Relaxed structures from a DFT study of Cr on B's site in BAs (F-43m)

They can include metastable forms and reference structures, such as a clean host or a free molecule. Learned potentials proposed many of the starting structures, and made any amorphous part.

A periodic cell (As128B127Cr, charge -1, net moment 4 μB), relaxed in r2SCAN:
256
Lattice="-9.569 9.569 9.569 9.569 -9.569 9.569 9.569 9.569 -9.569" pbc="T T T"
As 8.237 8.238 -8.165
B 9.553 7.112 -7.104
B 7.11 9.554 -7.103
As 10.76 8.367 -5.976
As 8.366 10.761 -5.976
As 8.372 5.932 -5.929
As 5.931 8.373 -5.929
B 4.78 4.781 -4.78
B 7.167 7.168 -4.77
B 11.957 7.178 -4.781
B 9.566 9.567 -4.781
B 7.177 11.958 -4.781
B 9.564 4.751 -4.75
B 4.75 9.565 -4.75
As 3.584 3.585 -3.585
As 8.372 3.569 -3.568
As 13.149 3.593 -3.592
As 5.974 5.975 -3.578
As 10.76 5.977 -3.584
As 3.568 8.373 -3.568
As 8.369 8.37 -3.585
As 5.976 10.761 -3.584
As 3.592 13.15 -3.591
B 4.787 2.389 -2.391
B 9.567 2.381 -2.38
B 14.342 2.402 -2.396
B 7.175 4.78 -2.385
B 11.955 4.788 -2.389
B 4.778 7.177 -2.385
B 9.566 7.177 -2.39
B 2.38 9.569 -2.38
B 7.175 9.567 -2.39
B 4.787 11.956 -2.389
B 2.401 14.344 -2.396
As 8.372 1.191 -1.191
As 13.157 1.198 -1.196
As 5.98 3.588 -1.193
As 10.763 3.587 -1.193
As 3.586 5.981 -1.193
As 8.371 5.98 -1.193
As 1.19 8.373 -1.191
As 5.979 8.373 -1.193
As 3.586 10.764 -1.193
As 1.197 13.158 -1.196
B 9.569 -0.001 -0.001
B 14.353 0.004 0.004
B 2.407 2.408 0.003
B 7.176 2.391 0.003
B 11.96 2.392 0
B 4.793 4.794 0.003
B 9.567 4.785 0.002
B 2.39 7.177 0.003
B 7.178 7.18 0.003
B 4.783 9.568 0.002
B 9.567 9.568 0.001
B 2.391 11.961 0
B 0.003 14.354 0.004
As 8.372 -1.191 1.191
As 13.157 -1.196 1.199
As 5.979 1.196 1.196
As 10.764 1.193 1.194
As 15.552 1.196 1.197
As 3.6 3.601 1.191
As 8.372 3.588 1.197
As 13.153 3.592 1.195
As 1.195 5.98 1.196
As 5.985 5.986 1.197
As 10.762 5.983 1.197
As -1.192 8.373 1.191
As 3.587 8.373 1.197
As 8.373 8.374 1.198
As 1.192 10.766 1.194
As 5.982 10.763 1.197
As -1.198 13.158 1.199
As 3.591 13.155 1.195
As 1.195 15.553 1.197
As 1.251 1.252 1.253
B 4.787 -2.391 2.39
B 9.567 -2.38 2.381
B 14.343 -2.396 2.403
B 2.407 0.002 2.409
B 7.176 0.002 2.392
B 11.96 0 2.393
B 0.001 2.408 2.409
B 4.784 2.393 2.394
B 9.569 2.386 2.387
B 14.352 2.39 2.39
B 2.392 4.785 2.394
B 7.177 4.787 2.394
B 11.959 4.782 2.389
B 0.001 7.177 2.392
B 4.786 7.178 2.394
B 9.568 7.177 2.394
B -2.381 9.569 2.381
B 2.385 9.57 2.386
B 7.176 9.569 2.394
B -0.001 11.961 2.393
B 4.781 11.96 2.389
B -2.398 14.344 2.403
B 2.388 14.353 2.39
As 3.584 -3.585 3.586
As 8.372 -3.568 3.57
As 13.149 -3.592 3.593
As 5.98 -1.193 3.588
As 10.763 -1.194 3.588
As 3.6 1.191 3.602
As 8.372 1.197 3.588
As 13.153 1.194 3.592
As -3.586 3.585 3.586
As 1.19 3.601 3.602
As 5.98 3.59 3.59
As 10.764 3.578 3.579
As -1.194 5.981 3.588
As 3.589 5.981 3.59
As 8.374 5.981 3.591
As -3.57 8.373 3.57
As 1.196 8.373 3.588
As 5.98 8.375 3.591
As -1.195 10.764 3.588
As 3.577 10.765 3.578
As -3.593 13.15 3.594
As 1.193 13.155 3.592
B 4.78 -4.78 4.781
B 9.564 -4.75 4.752
B 7.175 -2.385 4.78
B 11.955 -2.39 4.789
B 4.793 0.003 4.795
B 9.567 0.002 4.785
B 2.392 2.393 4.785
B 7.177 2.394 4.787
B 11.959 2.389 4.783
B -4.781 4.781 4.781
B 0.002 4.794 4.795
B 4.787 4.788 4.789
B 9.573 4.766 4.767
B -2.386 7.177 4.78
B 2.393 7.178 4.787
B 7.183 7.184 4.792
B -4.751 9.565 4.752
B 0.001 9.568 4.785
B 4.765 9.574 4.767
B -2.391 11.956 4.789
B 2.388 11.96 4.782
As 8.372 -5.93 5.933
As -5.931 8.373 5.932
As 5.974 -3.578 5.976
As 10.76 -3.584 5.977
As 3.586 -1.193 5.982
As 8.371 -1.194 5.981
As 1.195 1.196 5.98
As 5.985 1.197 5.987
As 10.762 1.197 5.983
As -1.194 3.588 5.982
As 3.589 3.59 5.982
As 8.374 3.591 5.981
As -3.579 5.975 5.976
As 1.196 5.986 5.986
As 5.985 5.986 5.987
As 10.769 5.954 5.954
As -1.195 8.373 5.981
As 3.589 8.375 5.981
As 8.382 8.383 5.991
As -3.585 10.761 5.977
As 1.195 10.763 5.983
As 5.952 10.77 5.954
B 9.553 -7.104 7.112
B 9.596 7.147 7.147
B -7.105 9.554 7.112
B 7.145 9.598 7.147
B 7.167 -4.77 7.168
B 11.957 -4.781 7.178
B 4.778 -2.385 7.177
B 9.566 -2.39 7.177
B 2.39 0.002 7.177
B 7.179 0.002 7.18
B 0.001 2.391 7.177
B 4.786 2.394 7.179
B 9.568 2.394 7.178
B -2.386 4.78 7.177
B 2.393 4.787 7.179
B 7.183 4.792 7.185
B -4.771 7.168 7.168
B 0.001 7.18 7.18
B 4.791 7.184 7.185
B -2.391 9.567 7.177
B 2.393 9.569 7.178
As 8.236 -8.166 8.238
As -8.166 8.238 8.238
As 10.759 -5.977 8.367
As 5.931 -5.93 8.373
As 3.568 -3.568 8.374
As 8.369 -3.586 8.37
As 1.19 -1.191 8.374
As 5.979 -1.194 8.373
As -1.192 1.191 8.374
As 3.587 1.197 8.373
As 8.373 1.198 8.374
As -3.569 3.569 8.374
As 1.196 3.588 8.373
As 5.98 3.591 8.375
As -5.931 5.932 8.373
As -1.195 5.98 8.373
As 3.589 5.981 8.375
As 8.382 5.991 8.384
As -3.587 8.37 8.37
As 1.197 8.374 8.374
As 5.989 8.383 8.384
As -5.978 10.761 8.367
Cr 9.468 9.47 9.47
B 7.111 -7.104 9.554
B 4.75 -4.75 9.565
B 9.566 -4.782 9.567
B 2.38 -2.38 9.569
B 7.175 -2.39 9.567
B 4.783 0.002 9.569
B 9.567 0.001 9.568
B -2.381 2.381 9.569
B 2.385 2.386 9.57
B 7.176 2.394 9.57
B -4.752 4.751 9.565
B 0.001 4.785 9.569
B 4.765 4.766 9.574
B -7.105 7.112 9.554
B 7.146 7.147 9.598
B -2.391 7.177 9.567
B 2.393 7.177 9.57
B -4.783 9.567 9.567
As 8.366 -5.977 10.761
As 5.976 -3.584 10.762
As 3.586 -1.194 10.765
As 1.192 1.193 10.766
As 5.982 1.197 10.764
As -1.195 3.587 10.765
As 3.577 3.578 10.765
As -3.585 5.977 10.762
As 1.196 5.983 10.764
As 5.952 5.953 10.771
As -5.978 8.367 10.761
B 7.177 -4.781 11.959
B 4.787 -2.39 11.957
B 2.391 0 11.962
B -0.001 2.392 11.962
B 4.781 2.389 11.961
B -2.391 4.788 11.957
B 2.388 4.782 11.961
As 3.592 -3.592 13.151
As 1.197 -1.196 13.159
As -1.198 1.198 13.159
As 3.591 1.194 13.155
As -3.593 3.593 13.151
As 1.193 3.592 13.155
B 2.401 -2.396 14.344
B -2.398 2.402 14.344
B 0.003 0.004 14.354
B 2.388 2.389 14.354
As 1.195 1.196 15.554
